At the optB88-vdW on rev-vdW-DF2 geometries level, an ordered monolayer of the carboxylic acid C3H6O2 (R-COOH → RCOO* + H*, R = ethyl, H* on a surface anion) on bare monoclinic HfO2(-111) (remark: not checked against measurements; a small difference, which magnifies errors) shows a ΔE$_{rxn}$ per additional molecule for a coverage change from 2.29 to 4.58 nm⁻² (exothermic if negative) of -1.8 eV.

At the r2SCAN+rVV10 on rev-vdW-DF2 geometries level, an ordered monolayer of the amine C10H6F17N (R-NH2 → RNH2*, R = 1H,1H,2H,2H-perfluorodecyl) on bare α-Al2O3(0001) (remark: not checked against measurements; a small difference, which magnifies errors) shows a ΔE$_{rxn}$ per additional molecule for a coverage change from 2.04 to 2.56 nm⁻² (exothermic if negative) of -2.4 eV and a ΔE$_{rxn}$ per additional molecule for a coverage change from 2.56 to 3.41 nm⁻² (exothermic if negative) of -2.3 eV.

According to rev-vdW-DF2, an ordered monolayer of the phosphonic acid C11H26NO3P (R-PO(OH)2 → RPO3H* + ½ H2, R = 11-aminoundecyl) on adsorbate-free Ru(0001) surface (remark: not checked against measurements; a small difference, which magnifies errors) has a ΔE$_{rxn}$ per additional molecule for a coverage change from 3.17 to 3.97 nm⁻² (exothermic if negative) of -3.3 eV and a ΔE$_{rxn}$ per additional molecule for a coverage change from 3.97 to 4.54 nm⁻² (exothermic if negative) of -3.5 eV.

According to rev-vdW-DF2, an ordered monolayer of the phosphonic acid C12H24F3O3P (R-PO(OH)2 → RPO3H* + ½ H2, R = 12,12,12-trifluorododecyl) on bare W(110) (remark: not checked against measurements; a small difference, which magnifies errors) has a ΔE$_{rxn}$ per additional molecule for a coverage change from 3.54 to 4.04 nm⁻² (exothermic if negative) of -3.9 eV and a ΔE$_{rxn}$ per additional molecule for a coverage change from 4.04 to 4.72 nm⁻² (exothermic if negative) of -4.8 eV.

At the rev-vdW-DF2 level, an ordered monolayer of the phosphonic acid C12H24F3O3P (R-PO(OH)2 → RPO3H* + ½ H2, R = 12,12,12-trifluorododecyl) on adsorbate-free Cu(111) surface (remark: not checked against measurements; a small difference, which magnifies errors) shows a ΔE$_{rxn}$ per additional molecule for a coverage change from 3.04 to 3.64 nm⁻² (exothermic if negative) of -2.5 eV and a ΔE$_{rxn}$ per additional molecule for a coverage change from 3.64 to 4.55 nm⁻² (exothermic if negative) of -2.3 eV.

At the BEEF-vdW on rev-vdW-DF2 geometries level, an ordered monolayer of the aminosilane C16H37NSi (O-H* + R-SiMe2(NMe2) → O-SiMe2R* + HNMe2, R = dodecyl) on α-quartz SiO$_2$(0001) surface with a geminal silanol density of 9.7 nm⁻² (remark: not checked against measurements; a small difference, which magnifies errors) shows a ΔE$_{rxn}$ per additional molecule for a coverage change from 1.95 to 2.44 nm⁻² (exothermic if negative) of -0.8 eV and a ΔE$_{rxn}$ per additional molecule for a coverage change from 2.44 to 3.25 nm⁻² (exothermic if negative) of 1.0 eV.

At the ωB97M-V//r2SCAN+rVV10 level, an inhibitor layer of pyridine (bound by pyridine + H* → C5H6N*) on amorphous TiO2 with 4.1 OH per nm² (1.46 nm² cell) (remark: r2SCAN+rVV10 missed its lab check on layers' densities and losses; one patch of a glass that a learned potential made) shows a reaction energy per newly adsorbed molecule as the surface density rises from 0 to 0.7 molecules/nm² of -1.45 eV.

At the BEEF-vdW on rev-vdW-DF2 geometries level, an ordered monolayer of the phosphonic acid C12H27O3P (R-PO(OH)2 → RPO3H* + ½ H2, R = dodecyl) on adsorbate-free Mo(110) surface (remark: not checked against measurements; a small difference, which magnifies errors) shows a ΔE$_{rxn}$ per additional molecule for a coverage change from 3.58 to 4.09 nm⁻² (exothermic if negative) of -3.6 eV and a ΔE$_{rxn}$ per additional molecule for a coverage change from 4.09 to 4.77 nm⁻² (exothermic if negative) of -3.6 eV.

According to RPBE//r2SCAN+rVV10, an inhibitor layer of imidazole (bound by imidazole → C3H3N2* + ½ H2) on bare TiN(100) (1.78 nm² cell) (remark: r2SCAN+rVV10 missed its lab check on layers' densities and losses) has a reaction energy per newly adsorbed molecule as the surface density rises from 3.9 to 4.5 molecules/nm² of 0.57 eV.